Simulation summary

Q: What does r2SCAN+rVV10 give for tantalum (No. 229)?
A: The cohesive energy is 8.31 eV/atom.
In experiments on it, the cohesive energy is 8.1 eV per atom (bcc).

Q: What does DD-PBE0 on r2SCAN geometries give for a single interstitial Al atom in a-Zr₂Al₂O₇ (charge +3, Fermi level at mid-gap, mean over cells' lowest sites) (remark: not checked against measurements; a learned potential made the glass)?
A: The solution energy (against a free Al atom) is -7.49 eV.

Task: estimate the PBEsol ΔSCF on HSE06 geometries result for a Si atom (bonded to 4 O at 1.60 to 1.63 Å; 3.1 Å from the defect's centre; 1.4 Å into the amorphous SiO2 from the interface) at interstitial H (charge -1; 3.3 Å into the amorphous SiO2 from the interface) in a stack of SiO₂ on Si₀.₇₅Ge₀.₂₅(001) pseudomorphic to Si (remark: atoms' shifts narrowly missed their lab check; one small model of the interface; the alloy is an ordered stand-in; a bond of the stack has broken; the frozen core made Si's shifts 12% too large in test molecules; includes this model's interface dipole).
Answer: core-level Si 2p binding-energy shift (relative to the mean line inside the Si0.75Ge0.25 without the defect) 3.17 eV, initial-state part of the Si 2p shift (relative to the mean line inside the Si0.75Ge0.25 without the defect) 1.28 eV and final-state (screening) part of the Si 2p shift (relative to the mean line inside the Si0.75Ge0.25 without the defect) 1.89 eV

Task: estimate the CCSD(T)//ωB97X-D3(BJ) result for AlH(CH₃)₂ + SiH₃N(CH₃)₂ → AlH(N(CH₃)₂)(CH₃) + SiH₃CH₃ (ligand exchange, gas phase) (remark: not checked against measurements).
Answer: activation enthalpy at 298 K (from separated reactants, singlet path) 6.9 kJ/mol

Q: What does r2SCAN on HSE06 geometries give for boron in an interstitial position (Bᵢ) in monoclinic hafnium oxide (charge 0, spin 1/2, about C1 symmetry, nucleus: O with 1 B at 1.50 Å and 3 Hf at 2.11 to 2.35 Å, 1.5 Å from the atom with the most spin) (remark: this charge is never the stable one; the sign means little, as η is near 1)?
A: The quadrupole coupling eQVzz/h of ¹⁷O is -3.55 MHz.

Q: What does r2SCAN give for hydrogen at the Σ5 (001) twist grain boundary in face-centered cubic iridium (one solute atom per 0.74 nm²) (remark: only its sign was checked against measurements)?
A: The Rice-Wang change in the work of separation per solute atom (negative if embrittling) (solute at its most stable site on either fracture surface) is -1.09 eV and the change in the work of separation per area (solute at its most stable site on either fracture surface) is -0.24 J/m².

Task: estimate the ωB97M-V/SMD//B3LYP-D4 result for the aqueous cleavage of the Si-O bond of Si(OSiH3)2(CH3)-OSiH3 (a cluster model of a low-k organosilicate) by water (helped by NH4⁺) (3 further explicit waters, etchant at 1 mol/L, associative path) (remark: this method missed its lab check; in ωB97M-V/SMD it lies below a neighboring minimum, so is no barrier from that side).
Answer: Gibbs energy of the second transition state relative to the separated reactants (Si-O breaks and H transfer, 25 °C) 104.6 kJ/mol

Q: What does RPBE give for a single vacancy (Vac_W) in tungsten (No. 229) (in a larger cell of 250 sites) (remark: the same calculation in r2SCAN missed its lab check on diffusion in compounds, but not in pure metals)?
A: The formation energy is 3.19 eV.

Task: estimate the r2SCAN+rVV10 result for a gain peak (mostly the Si-H stretch of SiH bonded to three Si) in the infrared difference spectrum (after less before, reacting groups only, field normal to the surface, 20 cm-1 line width) of the step SiH3CH3(g) → SiH2CH3* + H* (at the two atoms of one dimer (bare Si and bare Si)) on clean Si(001)-(2×1) surface (2.4 nm² cell) (remark: not checked against measurements; this method's intensities are noisy on Si and Ge, and weak ones by twofold or more; the product may have lower forms).
Answer: infrared intensity gained (per cell, as that of one line of the same height) 15 km/mol

Task: estimate the r2SCAN+rVV10 result for an isolated slab with 5 metal-atom layers built from bulk antipolar Pbca ZrO₂ in the (211) orientation (indexed on a 10.1 × 5.3 × 5.1 Å cell, bare) (remark: not checked against measurements).
Answer: surface energy (mean of both faces) 1.49 J/m², energy relative to the bulk monoclinic (P21/c) phase 443.0 meV per cation, energy of the crystal that it was cut from relative to the bulk monoclinic (P21/c) phase 21.0 meV per cation and magnitude of the difference between its faces' vacuum levels 0.00 eV

Task: estimate the scalar-relativistic PBE0 result for an isolated pair of neutral Rb and Ba atoms (lowest electronic state found, classical scattering by the repulsive part of the potential, by centre-of-mass energy) (remark: not checked against measurements).
Answer: momentum-transfer cross section (at 100 eV) 6.10 Å², momentum-transfer cross section (at 300 eV) 3.62 Å², momentum-transfer cross section (at 1000 eV) 1.89 Å² and momentum-transfer cross section (at 3000 eV) 0.998 Å²

Q: What does r2SCAN+rVV10 give for the coincidence interface of tetragonal MoSi2(110) with Ti-terminated TiN(111) (matched at 4:9 surface cells, rotated by 0.1°, TiN strained by 0.9% and 0.6%) (remark: the same calculation in r2SCAN missed its lab check; an idealized interface)?
A: The work of adhesion is 4.85 J/m².